Computed values

YRuB2 in Pnma, r2SCAN structure, axes b < a < c / LAK / ballistic conductance per unit area across the (001) plane: 0.317 ×10¹⁵ S/m² / ballistic conductance per unit area across the (100) plane: 0.335 ×10¹⁵ S/m² / ballistic conductance per unit area across the (010) plane: 0.377 ×10¹⁵ S/m² / ballistic conductance per unit area across the (110) plane: 0.342 ×10¹⁵ S/m² / ballistic conductance per unit area across the (101) plane: 0.334 ×10¹⁵ S/m² / ballistic conductance per unit area across the (011) plane: 0.358 ×10¹⁵ S/m²
Hf4Al3 in P6/mmm, r2SCAN structure / LAK / ballistic conductance per unit area across the (0001) plane: 0.455 ×10¹⁵ S/m² / ballistic conductance per unit area across the (10-10) plane: 0.203 ×10¹⁵ S/m² / ballistic conductance per unit area across the (11-20) plane: 0.208 ×10¹⁵ S/m² / ballistic conductance per unit area across the (10-11) plane: 0.357 ×10¹⁵ S/m²